First-principles data

Task: estimate the r2SCAN+rVV10 result for Pca2₁ Hf0.5Zr0.5O2 with Sc on 9.38% and P on 9.38% of the cation sites (zero external stress, random alloy modelled by one Hf13Zr13Sc3P3O64 SQS).
Answer: average Z*_Born(Sc) 3.98 e, average Z*_Born(Hf) 5.17 e, average Z*_Born(Zr) 5.27 e, average Z*_Born(P) 4.35 e and average Z*_Born(O) -2.51 e